[r²SCAN+rVV10] a single Ru adatom on Ru(0001) with Ge in a quarter of its top layer (remark: this method missed its lab check on metal adatoms; the slab's magnetism may be an artefact; the added element's arrangement is assumed): adatom adsorption energy E_ads (gas-phase atom as zero, negative if bound) = -4.728 eV
[r²SCAN + transition-state theory with r²SCAN vibrations] Cu (#225), Cu di-vacancy (remark: this method missed its lab check on diffusion in compounds, but not in pure metals): log10(D_defect / cm² s⁻¹) at 300 °C = -7.3
[r²SCAN-D4//PBE0-D3(BJ)] the gas-phase reaction W(NMe2)6 → WH(NMe2)5 + MeN=CH2 (remark: not checked against measurements): enthalpy of activation at 298 K (one step) = 237.6 kJ/mol
[HSE06 on r²SCAN+rVV10 geometries] a free-standing (100) film of 5 cation layers cut from cubic (fluorite, Fm-3m) CeO2, bare (remark: not checked against measurements; the k-mesh can miss a band edge): χ (bulk CBM, two-surface average) = 4.79 eV